{"compound": "YIrBi intermetallic", "space_group": "P-62m", "system": "(10-10) facet, 6.6 Å film", "method": "DFT-HSE06", "calculated band gap E_g [eV]": 0.00}
{"compound": "Mo4S4SeTe3", "space_group": "Cm", "system": "neutral Te-on-S antisite (site 2 of 4), 24-atom cell, from the pure elements", "method": "rev-vdW-DF2", "defect formation energy [eV]": 1.13}
{"compound": "Ir3PtAl4 intermetallic", "space_group": "P4/mmm", "system": "Al_Pt^0 center, 32-atom cell", "method": "DFT-r2SCAN", "average displacement of first-nearest-neighbor atoms away from the defect site [angstrom]": 0.036, "displacement d_max of the most displaced host atom [angstrom]": 0.108}
{"compound": "(100) CdHg4STe4 surface", "space_group": "Imm2", "system": "9.0 Å film", "method": "HSE12s", "E_vac − E_CBM [eV]": 4.14}
{"compound": "RbK4F5", "space_group": "C2/m", "method": "HISS", "m_e* [m_0]": 0.54}
{"compound": "BSi2P", "space_group": "I-42d", "method": "PBEsol+D3", "formation enthalpy [eV/atom]": -0.20}
{"compound": "MgCrF6", "space_group": "P312", "system": "(11-20) surface, 12.0 Å film", "method": "DFT-PBEsol", "surface energy γ [J m⁻²]": 0.86}
{"compound": "zirconium iridium silicide (ZrIrSi)", "space_group": "Pnma", "system": "(100) facet, 13.0 Å film", "method": "r2SCAN+SOC", "remark": "doubtful: it includes the strain energy of another functional's geometry", "surface energy γ [J m⁻²]": 2.62}
{"compound": "Sc4Ru3Co intermetallic", "space_group": "I4/mmm", "method": "SevenNet-0 (machine-learned potential)", "softest optical mode frequency at q = 0 (negative if unstable) [1/cm]": 82.01}
{"compound": "Li2PtAl intermetallic", "space_group": "F-43m", "method": "HSE12s", "calculated band gap E_g [eV]": 0.00}
{"compound": "Sb2Se", "space_group": "P-3m1", "method": "HSE06+D3(BJ)", "calculated energy of the lowest unoccupied state relative to the highest occupied state [eV]": 0.041}
{"compound": "CaAgGa4 intermetallic", "space_group": "C2/m", "system": "(110) facet, 15.3 Å film", "method": "TM", "remark": "doubtful: it includes the strain energy of another functional's geometry", "surface energy γ [J m⁻²]": 0.88}